DFT results

Calculations on Na₂Ag₂TiS₄ (#21) with r2SCAN yield a ΔE_f of -1.00 eV/atom. Calculations on NaIn₂I₃ (#71) with LDA yield a lowest Γ-point phonon frequency excluding acoustic modes (imaginary reported as negative) of 16.47 cm^-1, an orientationally averaged electronic relative permittivity ε_r,∞ of 7.132 and a long-wavelength index of refraction (isotropic average) of 2.671. Calculations on Ba2CrNbS4O2 (I4/mmm) with PBEsol (remark: not the ground state; doubtful: the cell and its end members may not have kept one structure) yield a ΔE_mix vs. Fm-3m Ba₂CrNbO₆ and Fm-3m Ba₂CrNbS₆ of 50.36 meV per atom. Calculations on K₃TaTe₄ (#217) with PBEsol yield a V/N of 37.5 Å3/atom. Calculations on HfPd₆In (#123) with rMS-RPBEl yield a ΔE_f of -0.72 eV/atom. With MVS, we obtain for PtCoNi₂Si₂ (#99) (on the lattice of PtPdNi2Si2) a density of states within about 0.2 eV of the Fermi energy of 0.456 states/eV per atom, a spin polarization around the Fermi energy of -63.94 % and a maximum local spin moment of 1.288 μ_B. With PET-OMAD-S+D3(BJ) (machine-learned potential), we obtain for Ga₃TeSe₂ (#8) (+0.5% biaxial strain in the (001) plane) an E_strained − E_unstrained of 0.282 meV per atom and a mean biaxial stress (tension positive) of 0.359 GPa. With r2SCAN+rVV10, we obtain for Y₃NiAg₂ (#12) a V/N of 22.0 Å3/atom. Calculations on Ir₃Zn (#139) with PBEsol yield a density of states within about 0.2 eV of the Fermi energy of 0.548 states/eV per atom, an average band velocity magnitude at E_F of 4.709 10⁵ m/s, a polycrystalline shear modulus in the Voigt-Reuss-Hill approximation of 139.6 GPa, an aggregate Young's modulus Y (VRH) of 364.0 GPa, an elastic modulus C11 of 442.0 GPa and an elastic modulus C12 of 247.1 GPa. With r2SCAN+D3(BJ), we obtain for Cu2MgCl4 (P-42m) (remark: without LO-TO splitting) a maximum zone-center phonon frequency (no LO-TO splitting) of 359 cm^-1. Calculations on ZnHfN₂ (#122) with PET-OMat-S (machine-learned potential) yield a lowest Γ-point phonon frequency excluding acoustic modes (imaginary reported as negative) of 128.7 cm^-1. Calculations on ScInN2 (R3m) (+1.5% uniaxial strain along [0001]) with evGW@r2SCAN yield a theoretical minimum direct energy gap of 2.334 eV.